First-principles data

| formula | space group | case | functional | remark | result | measured |
|---|---|---|---|---|---|---|
| zirconium carbide (100) on hafnium carbide (100) | - | - | r2SCAN+rVV10 | - | work of separation 4.12 J/m²; shortest distance across 2.33 Å; contact potential -0.170 eV | - |
| In0.75Ga0.25As0.8125Sb0.1875/In0.625Al0.375As0.4375Sb0.5625 heterojunction, pseudomorphic on InAs(001) | - | - | HSE06 + SOC | - | electron barrier from the first layer into the second 0.698 eV; hole barrier from the first layer into the second -0.120 eV; calculated first layer's gap 0.164 eV; calculated second layer's gap 0.742 eV | - |
| monolayer α-In2Se3 (octahedral In down) on W(111) | - | - | r2SCAN+rVV10 | the sheet didn't stay whole | unrelaxed work of separation 4.14 J/m²; spacing 1.68 Å; work function of the contact 4.26 eV; change of vacuum level on adding the sheet -0.172 eV | - |
| NaCl-type GdN | - | - | r2SCAN+rVV10 | - | energy of formation -1.9 eV per atom | formation enthalpy -331 kJ/mol (rock salt) |
| chromium aluminum carbide (0001) on tantalum pentoxide (100) | - | - | r2SCAN+rVV10 | this method failed a lab check: work of separation | work of separation 2.50 J/m² | - |
| film of silver(110) on calcium metaborate (001) | - | - | r2SCAN+rVV10 with HSE06 band edges | this method failed a lab check: a barrier's change between two metals on one substrate | electron barrier 3.01 eV; hole barrier 4.21 eV | - |
| Sc6In2N | Fm-3m | (110) surface | r2SCAN meta-GGA | - | surface energy 1.5 J/m² | - |
| rutile-type titanium dioxide (101) covered by iridium(001) | - | - | r2SCAN+rVV10 with HSE06 band edges | - | electron barrier 1.20 eV | - |
| film of SrPd2(110) on rhombohedral lanthanum aluminate (10-14) | - | - | r2SCAN+rVV10 with HSE06 band edges | this method failed a lab check: a barrier's change between two metals on one substrate | electron barrier 1.92 eV; hole barrier 3.32 eV | - |
| praseodymium dihydride (111) on germanium(111), fit 3 | - | - | r2SCAN+rVV10 | - | shortest distance across 2.92 Å; interface dipole -2.28 eV | - |
| Ca2 Hf3 O8 | C2/m | - | r2SCAN meta-GGA | - | bulk modulus 126 GPa | - |
| F-43m ZnS(110) on R-3m B6As(10-11) | - | - | r2SCAN+rVV10 | - | shortest distance across 1.93 Å; interface dipole -1.22 eV | - |
| calcium hydride chloride (001) on PbTi3O7(001) | - | - | r2SCAN+rVV10 | - | work of separation 0.382 J/m²; shortest distance across 2.29 Å; interface dipole 1.56 eV | - |
| gallium arsenide (111)B on Sb2TeSe2(0001) | - | - | r2SCAN+rVV10 | - | work of separation 0.359 J/m²; shortest distance across 2.69 Å | - |
| Ho on BP(110) | - | - | r2SCAN meta-GGA | - | interface energy -1.99 J/m² | - |
| In0.3125Ga0.6875As0.4375P0.5625/AlxGa1−xAs (x = 0.625) heterojunction, pseudomorphic on GaAs(001) | - | - | HSE06 + SOC | - | electron barrier from the first layer into the second 0.286 eV; hole barrier from the first layer into the second 0.127 eV; calculated first layer's gap 1.54 eV; calculated second layer's gap 1.95 eV | - |
| Fm-3m CaO(100) on I-42m Zr3GeO8(001) | - | - | r2SCAN+rVV10 with HSE06 band edges | - | valence offset (film less substrate) 0.771 eV; conduction offset (film less substrate) 0.368 eV | - |
| Ru2 Ta1 Zn1 | Fm-3m | - | r2SCAN meta-GGA | - | volume 14 Å³ per atom | - |
| vanadium dihydride (110) on lithium antimonide (111), fit 2 | - | - | r2SCAN+rVV10 | - | shortest distance across 1.69 Å; interface dipole 1.19 eV | - |
| gold(111) on hexagonal molybdenum ditelluride (0001) | - | - | r2SCAN+rVV10 | this method failed a lab check: work of separation | work of separation 0.836 J/m² | - |
| In2 Mg1 N4 Sn1 | Pmn21 | - | r2SCAN meta-GGA | - | density 6.03 g/cm³; energy above competing phases 2 meV/atom; cohesive energy 3.91 eV/atom | - |
| As1 Rh1 Ti1 | Pnma | compare: structure | PBEsol against the same structure relaxed again | - | energy in PBEsol above the lower structure in its try's report -35 meV per atom | - |
| Si2 Ti3 | P4/mbm | - | r2SCAN meta-GGA | - | shear modulus 113 GPa; Young's modulus 271 GPa | - |
| aluminum arsenide (110) on beryllium telluride (110) | - | - | r2SCAN+rVV10 | - | work of separation 1.52 J/m²; shortest distance across 2.22 Å; interface dipole 0.0473 eV | - |
| P6/mmm TiB2(0001) on P63/mmc ZrNi3(0001) | - | - | r2SCAN+rVV10 | - | work of separation 5.55 J/m²; shortest distance across 2.14 Å; contact potential 1.54 eV | - |
| N1 V4 (01-11) surface | P3121 | - | r2SCAN meta-GGA | - | surface energy 2.4 J/m² | - |
| film of molybdenum(111) on cubic zinc sulfide (111)B, fit 3 | - | - | r2SCAN+rVV10 with HSE06 band edges | this method failed a lab check: a barrier's change between two metals on one substrate | electron barrier 1.42 eV; hole barrier 1.99 eV | - |
| yttrium phosphide (100) on gallium phosphide (110) | - | - | r2SCAN+rVV10 | this method failed a lab check: work of separation | work of separation 0.649 J/m² | - |
| yttrium orthoaluminate (100) covered by ruthenium aluminide (110) | - | - | r2SCAN+rVV10 | - | spacing 1.70 Å | - |
| Fm-3m Al(111) on P21/c HfO2(10-1), fit 2 | - | - | r2SCAN+rVV10 | this method failed a lab check: work of separation | work of separation 1.09 J/m² | - |
| C7 Ti9 | P-31m | - | r2SCAN meta-GGA | - | calculated band gap 0.0 eV | - |
| magnesium antimonate (100) deposited on zinc antimonate (100) | - | - | r2SCAN+rVV10 with HSE06 band edges | - | valence offset (film less substrate) -0.00837 eV; conduction offset (film less substrate) 0.452 eV | - |